the reaction Ir(EtCp)(cod)* → Ir(cod)* + (EtCp)* on Ir(111) precovered with 1.2 (EtCp) per nm² (1.61 nm² cell, cod: 1,5-cyclooctadiene) was studied in RPBE//rev-vdW-DF2 (remark: the barrier may be too high, as the path starts above the reactants' lowest state; the saddle is mainly another motion than the bond's breaking; it binds differently on the clean surface; the clean surface's value is doubtful), where its energy of the transition state less that on the clean surface, both relative to the gas equals 0.77 eV.
Within harmonic transition-state theory on RPBE//rev-vdW-DF2, the reaction CCHCH2CC* → CCHCHCC* + H* on Ru(0001) is found to have a log10 of the forward rate constant in s⁻¹ (200 °C) of 4.4, a log10 of the forward rate constant in s⁻¹ (300 °C) of 5.9, a log10 of the forward rate constant in s⁻¹ (400 °C) of 7.0 and a log10 of the backward rate constant in s⁻¹ (300 °C, per site at unit coverages) of 4.5.
Within r2SCAN meta-GGA, oxygen vacancy near the a-HfO2/a-SiO2 interface (2.7 Å into the amorphous HfO2 from interface 1, at a site bonded to 3 Hf) (remark: one site in one model; shallow levels aren't counted; includes a wider rearrangement of the stack; a lower structure may be missing) is found to have a stable charge with the Fermi level at the VBM of amorphous HfO2 of 2 e and a stable charge with the Fermi level at the CBM of amorphous HfO2 of 0.00 e.
Within r2SCAN+rVV10, HCl on clean amorphous Al2O3 (coverage 0.90 per nm², intact) (remark: one small patch, and a learned potential made the glass; at best metastable, as a reacted form is lower in r2SCAN+rVV10) is found to have a net Bader charge on the adsorbate of 0.00 e and a vacuum level shift on adsorption of -0.05 eV.
Tetrakis(dimethylamido)hafnium adsorbed on a full inhibitor layer of thiophene (bound by thiophene → C4H3S* + ½ H2; 4.7 per nm²) on bare Cu(111) surface (1.48 nm² cell, gas at 10 Pa) was studied in transition-state theory on r2SCAN+rVV10 (remark: not checked against measurements; with estimated vibrations), where its log10 of the equilibrium fractional coverage by the intact molecule, ignoring reactions (250 °C) equals -10.2.
Within GGA-PBEsol, hcp Ca in P63/mmc (remark: not checked against measurements) is found to have an electron-phonon coupling constant λ of 0.0779, a transport electron-phonon coupling constant λ_tr (along a) of 0.0641, a transport electron-phonon coupling constant λ_tr (along c) of 0.0950 and a logarithmic average phonon energy ω_log of 12.1 meV.
a single Mo adatom at a close-packed step on vicinal Rh(100) was studied in transition-state theory on RPBE with PBEsol's prefactor (remark: the same calculation in r2SCAN+rVV10 missed its lab check on barriers), where its rate per path of hopping along the step's foot (25 °C) equals 0.0012 s⁻¹, its rate per path of hopping along the step's foot (100 °C) equals 1.7 s⁻¹, its rate per path of hopping along the step's foot (250 °C) equals 6300 s⁻¹ and its rate per path of hopping along the step's foot (400 °C) equals 610000 s⁻¹.
Ti adatom on free-standing monolayer InSe was studied in HSE06 hybrid DFT (remark: a charge is only barely stable; such values missed their lab check), where its transition level above valence band (0/-1) equals 2.23 eV, its transition level below conduction band (0/-1) equals 0.04 eV and its transition level relative to the vacuum level (0/-1) equals -4.20 eV.
The ligand transfer F* + Al(C2H5)3 → C2H5* + AlF(C2H5)2, which hands C2H5 to a top Hf atom (originally bonded to 5 F and 3 O) on fluorinated m-HfO2(-111), F areal density 18.3 × 10¹⁴ cm⁻² (1.31 nm² cell) was studied in r2SCAN+rVV10 (remark: this method missed its lab check on barriers; a higher saddle may lie on the way; the starting site has a lower form; the surface is metastable, as it has a lower form), where its activation barrier (from the adsorbed state) equals 0.46 eV, its transition-state energy (relative to the separated reactants) equals -0.52 eV, its reverse barrier (from the adsorbed products) equals 0.96 eV and its overall barrier (largest rise from any state to a later one, desorption included) equals 1.63 eV.
Within r2SCAN+rVV10, layered hexagonal Ga0.75Sc0.25N doped with 2.08 cat% Gd, held flat (stress-free, one quasi-random Ga35Sc12GdN48 cell) is found to have a mean Bader charge of Ga of 1.68 e, a mean Bader charge of Sc of 1.90 e, a mean Bader charge of Gd of 1.87 e and a mean Bader charge of N of -1.74 e.
Within RPBE on r2SCAN+rVV10 geometries, Li adatom on freestanding 1H-MoS2 (monolayer, ε = 4% biaxial tension) with one S vacancy on each side, nearest to each other (remark: the same calculation in r2SCAN+rVV10 missed its lab check) is found to have a binding energy (at its deepest site, against the free atom, positive if bound) of 2.44 eV, an energy relative to the free atom (at the transition state for passing through) of 0.33 eV, an energy relative to an adatom on the pristine sheet (at its deepest site) of -0.44 eV and an energy relative to an adatom on the pristine sheet (at the transition state for passing through) of 2.34 eV.
An O atom (bonded to 1 In and 3 Zn; 2.59 Å from the defect) at an O vacancy holding one H (charge +1; as H on metal; the missing O was bonded to 1 In and 3 Zn; nearest metals Zn at 1.7 Å, In at 2.2 Å, Zn at 2.4 Å, Zn at 2.5 Å and In at 3.3 Å) in amorphous In-Zn-O with In:Zn = 1:1 was studied in HSE06 on r2SCAN geometries (remark: such values missed their lab check; a learned potential made the glass), where its quadrupole coupling C_Q of ¹⁷O equals -3.68 MHz.
Within binary-encounter-Bethe (BEB) theory on Hartree-Fock orbitals with an ωB97M-V threshold, gaseous ZrMeCl2 (name: dichloro(methyl)zirconium) (remark: not checked against measurements; Hartree-Fock's electronic state may differ from DFT's) is found to have an electron-impact ionization rate coefficient (Maxwellian electrons, kT = 2 eV) of 4.8e-16 m³/s, an electron-impact ionization rate coefficient (Maxwellian electrons, kT = 3 eV) of 3.3e-15 m³/s, an electron-impact ionization rate coefficient (Maxwellian electrons, kT = 5 eV) of 2e-14 m³/s and an electron-impact ionization rate coefficient (Maxwellian electrons, kT = 10 eV) of 1e-13 m³/s.
A substitutional O impurity at the C site (OC) in 4H-silicon carbide (4H polytype, hexagonal (h) C site, charge +1, 1 unpaired electron, no free-carrier scattering, 1e20 defects/cm³, averaged over directions) was studied in HSE06 (partly with r2SCAN force constants) + T-matrix and Boltzmann transport (remark: the same calculation in r2SCAN missed its lab check on dopants that give free carriers; the defect's scattering is probably a little low; leaves out scattering by the defect's spin or reorientation; from a small supercell, whose images affect the defect strongly), where its lattice thermal conductivity at 300 K (with only the defect's force-constant change) equals 224 W/(m K).
Within ωB97M-V//ωB97X-D3(BJ), gaseous ZrCpMe2 (name: (cyclopentadienyl)dimethylzirconium) (remark: not checked against measurements) is found to have a vertical ionization energy of 6.16 eV, an adiabatic ionization energy of 5.93 eV and a vertical electron affinity of 0.16 eV.
Within optB88-vdW//rev-vdW-DF2, Mo(NH2)Cp2 adsorbed on Mo/N-terminated β-Mo2N(001) (remark: the same calculation in rev-vdW-DF2 missed its lab check) is found to have a formation energy (against Mo(s), CH4(g), NH3(g) and H2(g)) of 8.09 eV.